First-principles data

formula & space group & functional & bulk modulus K [GPa] & observed \\
\hline
orthorhombic C$_2$Nb$_2$Ta & Immm & r2SCAN & 245 & - \\
monoclinic O$_7$Pb$_2$V$_2$ & P2$_1$/c & r2SCAN & 48 & - \\
tetragonal CuGe$_2$LaPd & I$\bar{4}$m2 & r2SCAN & 108 & - \\
jadeite (AlNaO$_6$Si$_2$) & - & r2SCAN & 139 & bulk modulus 141.7 GPa (clinopyroxene, 300 K, isothermal) \\